Computed values

PBEsol run on the Σ99 (771)[1-10] symmetric tilt grain boundary in fcc Cu, pulled along its normal at 0 K with the lateral lattice held, 66-site bicrystal 2.5 Å across at its narrowest with boundaries 12 Å apart, 450 eV cutoff (remark: not checked against measurements; a lower structure of the boundary exists) finished: last normal stress before it first gives way = 9.9 GPa